DFT results

Formula; System; Functional; Remark; Initial-state Ga 1s core-level shift (CLS) from the mean Ga binding energy in the defect-free film [eV]; Initial-state contribution to the Ga 1s binding energy shift, referenced to the same atom with no defect present [eV]
amorphous InGaZnO₄ quenched at 3 K/ps; "Ga atom (neighbours O at 1.87, 1.89 and 1.91 Å; H at 1.56 Å; nearest metal In at 2.91 Å; 1.53 Å from the defect) at an O vacancy holding one H (charge +1; as H on metal; the missing O was bonded to 1 Ga and 2 Zn; nearest metals Ga at 1.5 Å, Zn at 2.0 Å, Zn at 2.6 Å, Ga at 2.9 Å and Ga at 2.9 Å)"; r²SCAN; "not checked against measurements; a learned potential made the glass; includes a lasting rearrangement of the glass; without the cell's charged background, about 0.2 eV higher per unit of positive charge; with the core hole its sign may differ"; 0.23; 0.45